Simulation summary

| Formula | Symmetry | Method | Result |
|---|---|---|---|
| Al3Zr5C | P6_3/mcm, #193 | r2SCAN | plasma energy ħω_p 3.37 eV; vF,rms 3.47 ×10⁵ m/s; ρλ 16.8 ×10⁻¹⁶ Ω m²; minimum unscreened plasma frequency 2.00 eV; largest intraband plasma frequency 5.10 eV; ρλ product along the best axis 7.62 ×10⁻¹⁶ Ω m² |
| NiVTe5 | Cmcm | r2SCAN+rVV10 | net spin moment 0.00 μB per atom |
| CoTaGe | Pnma, #62 | r2SCAN | fraction of incident sunlight absorbed by an opaque specimen 45 %; visible light transmittance of a 10 nm film 20 %; hyperbolic bandwidth 0.00 eV; average interband contribution to Im(ε) in the 800–2500 nm range 38 |
| InHgIBr4 | C2/m, #12 | r2SCAN+rVV10 | mean Bader charge on mercury atoms 0.60 e; mean Bader charge on indium atoms 1.45 e; mean Bader charge on iodine atoms -0.14 e; mean Bader charge on bromine atoms -0.48 e |
| ZrS2Br12 | R-3m, #166 | HSE06 | theoretical smallest valence-to-conduction band separation at the same k-point 2.71 eV; theoretical band gap with SOC 2.58 eV |
| InCrF3 | P-1 | r2SCAN+U+rVV10 | magnitude of the Cr quadrupole coupling constant 6.62 MHz; highest nuclear quadrupole resonance frequency of chromium 3.33 MHz |
| MnH2Cl2 | C2/m, #12 | r2SCAN+U+rVV10 | first-neighbor distance r(H–H) 0.74 angstrom; dNN(Mn–Cl) 2.54 angstrom |
| Ga2PtY8 | C2/m, #12 | r2SCAN | N_4d(EF) of Y in states/(eV·Y atom) 0.79; N_5d(EF) of Pt in states/(eV·Pt atom) 0.19; N_4s(EF) of Ga in states/(eV·Ga atom) 0.015; N_4p(EF) of Ga in states/(eV·Ga atom) 0.23 |
| FeCoIr4 | Cmc21 | r2SCAN | theoretical bandgap 0.00 eV |
| LaBaLiS3 | Pnma, #62 | r2SCAN | electron effective mass along the b axis 0.61 m_e; electron m* (∥ a) 0.85 m_e; me*[001] 1.1 m_e |
| Ir3Ca2Ge5 | Ibam, #72 | r2SCAN | average atomic basin volume of calcium from Bader analysis 13.1 Å^3; average atomic basin volume of iridium from Bader analysis 23.1 Å^3; average atomic basin volume of germanium from Bader analysis 17.1 Å^3 |
| ZrTa3 | Cmmm | r2SCAN | N_4d(EF) of Zr in states/(eV·Zr atom) 1.43; N_5d(EF) of Ta in states/(eV·Ta atom) 1.10 |